- Ti₄GeSi in P4/mcc, neutral vacancy on the Ti sublattice (V_Ti), 24-atom supercell: DFT (r2SCAN) average outward displacement of the defect's nearest neighbors -0.121 angstrom, maximum host-atom displacement 0.194 angstrom
- LiScI₄ in C2/m, S atom occupying an I lattice site (S_I) (next to 1 Li and 2 Sc), substituted fraction x = 1/24: PET-OMat-S+D3(BJ) (machine-learned potential) substitution energy E_sub 0.76 eV